{"compound": "VSb2Se4", "space_group": "C2/m", "method": "HSE06 hybrid DFT", "calculated bandgap [eV]": 1.2}
{"compound": "ZnSbF5", "space_group": "C2/c, #15", "method": "r2SCAN meta-GGA", "calculated bandgap [eV]": 4.8}
{"compound": "ordered AuIn0.5Ga0.5", "space_group": "C2/m, #12", "method": "r2SCAN meta-GGA", "calculated bandgap [eV]": 0.0}
{"compound": "CaLa5Se6", "space_group": "C2/m, #12", "method": "r2SCAN+rVV10", "calculated bandgap [eV]": 0.0}
{"compound": "Rb4Au2AsP", "space_group": "Amm2, #38", "method": "HSE06 hybrid DFT", "calculated bandgap [eV]": 1.5}
{"compound": "tetragonal tungsten bronze Sr3Nb5O15", "method": "HSE06 hybrid DFT", "calculated bandgap [eV]": 0.0}
{"compound": "SrCa8As6", "space_group": "R-3, #148", "method": "r2SCAN+rVV10", "calculated bandgap [eV]": 1.7}
{"compound": "C7H5FeNO5", "space_group": "P21/c, #14", "method": "HSE06 hybrid DFT", "calculated bandgap [eV]": 1.5}
{"compound": "ordered Sn0.5Ge0.5As", "space_group": "Ima2, #46", "method": "r2SCAN meta-GGA", "calculated bandgap [eV]": 0.0}
{"compound": "CsAlTiO4", "space_group": "Imm2, #44", "method": "r2SCAN meta-GGA", "calculated bandgap [eV]": 4.5}
{"compound": "Fr2HgF6", "space_group": "Fm-3m, #225", "method": "HSE06 hybrid DFT", "calculated bandgap [eV]": 2.6}
{"compound": "Ba3CaBi2O9", "space_group": "P-3m1", "method": "r2SCAN meta-GGA", "calculated bandgap [eV]": 0.5}
{"compound": "Cs2NaHoI6", "space_group": "I4/m, #87", "method": "HSE06 hybrid DFT", "remark": "4f levels left out", "calculated bandgap [eV]": 4.5}
{"compound": "C11H19N3O6", "space_group": "P-1, #2", "method": "HSE06 hybrid DFT", "calculated bandgap [eV]": 4.7}
{"compound": "CsLiSiP2", "space_group": "C2/m, #12", "method": "HSE06 hybrid DFT", "calculated bandgap [eV]": 1.1}
{"compound": "Fe3PdPt2", "space_group": "Imma, #74", "method": "HSE06 hybrid DFT", "calculated bandgap [eV]": 0.0}